compound & symmetry & case & theory & remark & result \\
\hline
Na₂SeS & #186 & +0.8% biaxial strain parallel to (10-10) & GLLB-SC & - & effective mass of electrons 0.49 m_0 \\
Zn2Co2CuO5 & Amm2 & - & r²SCAN & doubtful: the average over energy may be far from the value at the Fermi level itself, and can even change the other way & D(E) averaged from about 0.2 eV below to about 0.2 eV above EF 0.331 states/eV per atom \\
scandium indium aluminum nitride (Sc₃InAlN₅) & #160 & +1.5% biaxial strain parallel to (10-10) & PET-MAD-S 1.6 (machine-learned potential) & - & average volume per atom 11.2 Å3/atom \\
CN₂OSe₂ & #19 & - & HSE06+D3(BJ) & - & calculated minimum direct band gap 2.347 eV \\